Calculations on interstitial Cu in Mg5Tc2N8 (Pm) with r2SCAN (remark: with one Mg atom pushed out of its site) yield an excess volume of the cell with one added Cu atom over the pristine cell of -4.2 Å3.
Calculations on Hg3Zn5Sn8P16 (C2) with r2SCAN+rVV10 yield a net magnetic moment μ of 0.0 μB/atom.
With the study of doping limits (r2SCAN, against HSE06's band edges), we obtain for PtSbP (P213) a p-type doping limit above the VBM of -1.07 eV and an EC − EF at the n-type doping limit of -0.94 eV.
With r2SCAN, we obtain for a (115)-oriented Sc3C2 surface (Fddd) a surface energy of 1.6 J m⁻².
Calculations on UPrP2 (P4/mmm) with r2SCAN (remark: 4f moments left out) yield a net magnetic moment μ of 0.7 μB/atom.
With r2SCAN, we obtain for CsSc4GeS4 (R-3m) a G-modulus of 44 GPa and an E of 110 GPa.
With r2SCAN, we obtain for Hf3CuS6 (P31m) a net magnetic moment μ of 0.0 μB/atom.
With r2SCAN, we obtain for Ti9Mg6N16 (C2/m) a cell volume per atom of 10 Å³/atom.